DFT results

The band of the torsion of OH bonded to Si (2 modes per cell) at the reacting site before the step O-HfCl3* + glycol → O-HfCl2(OCH2CH2OH)* + HCl (earlier: HfCl4 binds at O-H and loses Cl as HCl) on (101)-oriented alpha-cristobalite SiO2 with 4.9 Q3 Si-OH surface sites per nm² (1.6 nm² cell) was studied in rev-vdW-DF2 (remark: not checked against measurements; less sure, as it couples to atoms that were held), where its infrared intensity I⊥ (per cell, field perpendicular to the surface plane) equals 17 km/mol.
The band of the C-N stretch of N bonded to C and Mo (mixed with the symmetric Mo-N stretch of N bonded to C and Mo; the highest in wavenumber of 3 such; one mode per cell) at the reacting site after the step Si-H* + Mo(NtBu)2(NMe2)2 → Si-Mo(NtBu)2(NMe2)* + HNMe2 on H-passivated Si(100)-2×1 surface made up of H–Si–Si–H dimers (1.2 nm² cell) was studied in DFT (PBEsol) (remark: not checked against measurements; the product may have lower forms), where its infrared intensity I⊥ (per cell, field perpendicular to the surface plane) equals 23 km/mol.